Simulation summary

crystal  symmetry  case  theory  remark  calculated energy gap between occupied and unoccupied states [eV]
hexagonal ordered Mo₀.₅W₀.₅Se₂  P6̄m2  neutral vacancy on the W sublattice, 24-atom simulation cell  rev-vdW-DF2  doubtful: the moment doesn't fit the electron count, so bands are partly filled on this k-mesh  0.000
trigonal ordered Ge₀.₈₇₅Si₀.₁₂₅  P3m1  Mn-on-Si substitution, site fraction 1/4  PW91  doubtful: the moment doesn't fit the electron count, so bands are partly filled on this k-mesh  0.000
monoclinic Ge₄Si₃  Cm  neutral vacancy on the Ge sublattice (site 6 of 8), 42-atom simulation cell  DFT-PBEsol  -  0.000
hexagonal Lu₄P₂S₃  P6̄m2  Si-on-P substitution (site 2 of 2), site fraction 1/6  DFT-PBE  -  0.000
InGaN2  P-4m2  neutral Ga vacancy, under -0.5% of biaxial strain in the (001) plane (on the ordered crystal's own axes), 32-atom cell  DFT-r2SCAN  -  0.346
monoclinic TaNb₅AsP₅  Cm  neutral P interstitial, 36-atom simulation cell  DFT-PBE  -  0.000
trigonal Cd₃Hg₃SSe₅  P3m1  neutral S-on-Se antisite defect (site 1 of 5), 36-atom simulation cell  DFT (LDA)  -  0.000
monoclinic In₃AsSb₂  Cm  neutral Sb-on-As antisite defect, 30-atom simulation cell  DFT-PBEsol  -  0.000